DFT results

optB88-vdW//r2SCAN+rVV10 gives the reaction MoHOBr2* + H2 → MoH2Br2(OH)* on Si(100)-(2×1), with one H on each dimer atom, carrying the product of MoO2Br2 → MoOBr2(H)* + O* (with what it took from the surface in brackets) (1.18 nm² cell) (remark: not checked against measurements; a higher saddle may lie on the way) an Ea from the adsorbed state of 1.58 eV and a TS energy relative to separated reactants of 1.50 eV. HSE06-D3(BJ)//r2SCAN+rVV10 gives the etch step (*O)2SiF2 + HCl(g) → (*O)SiClF2 + *OH (HCl breaking the Si-O back bond) on α-quartz SiO2(0001) surface with 9.7 F atoms/nm² (1.44 nm² surface cell) (remark: r2SCAN+rVV10 missed its lab check on barriers) an energy barrier from the adsorbed reactants to the transition state of 1.50 eV, a barrier height relative to the separated reactants of 1.30 eV, an Ea (reverse) of 0.71 eV and a largest energy rise from any state to a later one on the reaction profile (overall barrier) of 1.50 eV.